Computed values

half-OH, half-H terminated Si(100)-(2×1) surface (one of each per dimer, every OH on the same side of the row), etch step (*Si)2(*SiH)Si(OH) + HBr(g) → (*Si)2SiBr(OH) + *SiH2 (HBr breaking the Si-Si dimer bond), surface unit cell of 1.18 nm²
functional: transition-state theory on ωB97M-V//r2SCAN+rVV10
remark: r2SCAN+rVV10 missed its lab check on barriers
log10 of the rate per vacant site in s⁻¹ for barrier crossing from the gas phase, 1 Torr and 25 °C: -10.6
log10 of the rate per vacant site in s⁻¹ for barrier crossing from the gas phase, 1 Torr and 250 °C: -5.0
log10 of the rate per vacant site in s⁻¹ for barrier crossing from the gas phase, 1 Torr and 600 °C: -1.8
log10 of the rate constant (s⁻¹) from the adsorbed state at 25 °C: -6.2
log10 of the rate constant (s⁻¹) from the adsorbed state at 250 °C: 2.1
log10 of the rate constant (s⁻¹) from the adsorbed state at 600 °C: 6.5

decomposition of surface-bound HCOOH to surface-bound HCOO and H on Rh(111) with 6.0 coadsorbed Cl atoms per nm², 1.01 nm² surface supercell
functional: RPBE//rev-vdW-DF2
remark: not checked against measurements
reaction energy at infinite separation of the adsorbed species: 0.06 eV

Ti2N (space group P42/mnm), diffusion of interstitial germanium
functional: optB86b-vdW on r2SCAN geometries
remark: not checked against measurements; a lower, disordered structure isn't counted
migration energy along [001]: 0.21 eV
migration barrier in all three dimensions: 2.88 eV
highest saddle-point energy along the Ge diffusion path relative to bulk Ge: 3.50 eV
true interstitial energy above the ground-state configuration on a host lattice site: 0.00 eV
interstitial migration energy Em along a path that never takes a substitutional site: 0.21 eV

diamond-cubic Ge, Mo(Ge) center, neutral defect with 2 unpaired electrons, concentration 1 × 10²⁰ cm⁻³
functional: HSE06 (partly with r2SCAN force constants) + T-matrix and Boltzmann transport
remark: the same calculation in r2SCAN missed its lab check; leaves out scattering by the defect's spin or reorientation; from a small supercell, whose images affect the defect strongly
lattice thermal conductivity at 300 K with a boundary scattering length of 20 nm: 6.98 W/m·K
lattice thermal conductivity at 300 K with a boundary scattering length of 100 nm: 13.5 W/m·K
lattice thermal conductivity at 300 K with a boundary scattering length of 1000 nm: 23.4 W/m·K

transition state of the gas-phase reaction Si(CH3)3(NHSi(CH3)3) + Si(OH)2(OSiH3)2 → Si(CH3)3(OSi(OH)(OSiH3)2) + Si(CH3)3(NH2), singlet path; second reactant: a molecular model of a geminal silanol; surface modeled: silica
functional: ωB97X-D3(BJ)
length of the developing hydrogen–nitrogen bond: 1.04 angstrom
Mayer bond order (MBO) of the H–N bond being formed: 0.82

a-SiO2 (4.1 OH/nm²), reaction O-H* + SiH3Me → O-SiH2Me* + H2 (first ligand exchange), 1.45 nm² surface cell
functional: HSE06-D3(BJ)//r2SCAN+rVV10
remark: one patch of a glass that a learned potential made
lowest unoccupied eigenvalue of the final-state slab (E_vac = 0, any gas-phase product removed): -1.61 eV

gaseous HfF3(NH3), name: amminetrifluorohafnium
functional: ωB97X-D3(BJ)
energy of zero-point vibrations: 1.191 eV
lowest harmonic vibrational frequency: 71 cm⁻¹
highest ν_harm: 3620 cm⁻¹

In2O3 (cubic, Ia-3) with 6.25% Y occupancy of the In sublattice (1.9×10²¹ cm⁻³), periodically repeated neutral dopants, site with 6 O neighbors and point symmetry 2, r2SCAN lattice constants of the pristine host, no SOC
functional: r2SCAN meta-GGA
remark: not checked against measurements
calculated undoped host band gap: 1.647 eV